Simulation summary

r2SCAN predicts that an arsenic dopant on a tellurium site (As_Te) in CdTe (charge -1, atom: Cd with 1 As at 2.59 Å and 3 Te at 2.89 Å, 2.6 Å from the defect) has a Cd Bader charge q (ground state) of 0.57 e and a shift in the QTAIM atomic charge of Cd from its value in the defect-free crystal of -0.03 e.